{"formula": "GeSSe", "case": "sheet, -1% biaxial strain in its plane", "xc": "DFT (PBEsol)", "remark": "doubtful: the k-mesh, or the interpolation on it, may be too coarse", "softest optical mode frequency at q = 0 (negative if unstable) [cm^-1]": 87.95}
{"formula": "monoclinic CoPt₂NiV₄", "sg": "Pm, No. 6", "xc": "SevenNet-0 (machine-learned potential)", "softest optical mode frequency at q = 0 (negative if unstable) [cm^-1]": 76.76}
{"formula": "hexagonal Sc₂GaAlO₆", "sg": "P6̄m2, No. 187", "xc": "DFT (PBEsol)", "softest optical mode frequency at q = 0 (negative if unstable) [cm^-1]": 123.3}
{"formula": "rhombohedral Zn₂AsBr", "sg": "R3m, No. 160", "case": "+0.75% uniaxial strain along [11-20]", "xc": "PET-OMAD-S (machine-learned potential)", "softest optical mode frequency at q = 0 (negative if unstable) [cm^-1]": 37.64}
{"formula": "rhombohedral PbSnP₂", "sg": "R3m, No. 160", "case": "+1.5% biaxial strain in the (0001) plane", "xc": "PBE+D3(BJ)", "softest optical mode frequency at q = 0 (negative if unstable) [cm^-1]": 35.54}
{"formula": "orthorhombic SiGe", "sg": "Pmma, No. 51", "case": "-1% biaxial strain in the (100) plane", "xc": "Tersoff (force field)", "softest optical mode frequency at q = 0 (negative if unstable) [cm^-1]": 180.0}
{"formula": "tetragonal SnSi₂", "sg": "I4̄m2, No. 119", "case": "+1.6% biaxial strain in the (110) plane, other dimensions held", "xc": "DFT (PBEsol)", "softest optical mode frequency at q = 0 (negative if unstable) [cm^-1]": 63.99}
{"formula": "rhombohedral MgZn₄Se₃Te₂", "sg": "R3m, No. 160", "xc": "SevenNet-l3i5 (machine-learned potential)", "softest optical mode frequency at q = 0 (negative if unstable) [cm^-1]": 28.93}
{"formula": "trigonal TaSi₃C₂Ge₂", "sg": "P3m1, No. 156", "xc": "PET-MAD-S 1.6 (machine-learned potential)", "softest optical mode frequency at q = 0 (negative if unstable) [cm^-1]": 63.47}
{"formula": "rhombohedral PbBi₂ZrO₆", "sg": "R3, No. 146", "xc": "MACE-MPA-0+D3(BJ) (machine-learned potential)", "softest optical mode frequency at q = 0 (negative if unstable) [cm^-1]": 70.74}
{"formula": "rhombohedral Cs₂FBr", "sg": "R3̄m, No. 166", "xc": "DFT (PBE)", "softest optical mode frequency at q = 0 (negative if unstable) [cm^-1]": 40.23, "relative permittivity εr (electronic contribution, averaged over directions)": 2.493}
{"formula": "ZnSiN2", "sg": "R3m", "xc": "MACE-MPA-0 (machine-learned potential)", "softest optical mode frequency at q = 0 (negative if unstable) [cm^-1]": 153.7}
{"formula": "Ba2ZrTiO6", "sg": "P4/mmm", "xc": "PET-MAD-S 1.6 (machine-learned potential)", "softest optical mode frequency at q = 0 (negative if unstable) [cm^-1]": -286.5}
{"formula": "tetragonal AlSi₂TaO₈", "sg": "I4̄m2, No. 119", "case": "on the lattice of ScSi2TaO8", "xc": "DFT-LDA", "softest optical mode frequency at q = 0 (negative if unstable) [cm^-1]": -43.26, "relative permittivity εr (electronic contribution, averaged over directions)": 4.157, "polarization-averaged long-wavelength refractive index": 2.039, "double refraction (ne − no)": 0.082}
{"formula": "monoclinic TiGe₂O₆", "sg": "C2, No. 5", "case": "on the lattice of TiSi2O6", "xc": "DFT (PBEsol)", "softest optical mode frequency at q = 0 (negative if unstable) [cm^-1]": 94.89, "relative permittivity εr (electronic contribution, averaged over directions)": 3.324, "polarization-averaged long-wavelength refractive index": 1.823}
{"formula": "rutile SnO₂", "case": "+1.2% shear strain between [100] and [001]", "xc": "PET-MAD-S 1.6 (machine-learned potential)", "softest optical mode frequency at q = 0 (negative if unstable) [cm^-1]": 117.2}
{"formula": "MoSSe", "sg": "P-6m2", "case": "+2.25% shear strain between [11-20] and [1-100]", "xc": "SevenNet-0+D3(BJ) (machine-learned potential)", "softest optical mode frequency at q = 0 (negative if unstable) [cm^-1]": 19.56}
{"formula": "rhombohedral Ga₄AlAs₅", "sg": "R3m, No. 160", "xc": "PET-MAD-S 1.6 (machine-learned potential)", "softest optical mode frequency at q = 0 (negative if unstable) [cm^-1]": 44.23}
{"formula": "monoclinic MgZnGe₂O₆", "sg": "Cm, No. 8", "xc": "MACE-MPA-0 (machine-learned potential)", "softest optical mode frequency at q = 0 (negative if unstable) [cm^-1]": 91.95}
{"formula": "monoclinic Ta₃PtSi₄", "sg": "Pm, No. 6", "xc": "MACE-MPA-0 (machine-learned potential)", "remark": "doubtful: it relaxed to a cell whose proportions differ from the given one's by over 8%", "softest optical mode frequency at q = 0 (negative if unstable) [cm^-1]": 44.10}
{"formula": "orthorhombic FePtNi₂", "sg": "Pmma, No. 51", "xc": "PET-OMat-S (machine-learned potential)", "softest optical mode frequency at q = 0 (negative if unstable) [cm^-1]": 92.16}
{"formula": "trigonal SnSiGe₂", "sg": "P3m1, No. 156", "case": "+2.4% uniaxial strain along [11-20], other dimensions held", "xc": "GFN1-xTB (tight binding)", "softest optical mode frequency at q = 0 (negative if unstable) [cm^-1]": 33.76}
{"formula": "Fe3CoNi2B6", "sg": "Amm2", "xc": "MACE-MPA-0 (machine-learned potential)", "softest optical mode frequency at q = 0 (negative if unstable) [cm^-1]": 145.4}
{"formula": "cubic V₂Ni", "sg": "Fm3̄m, No. 225", "case": "at 12 GPa", "xc": "DFT (PBE)", "softest optical mode frequency at q = 0 (negative if unstable) [cm^-1]": 249.5}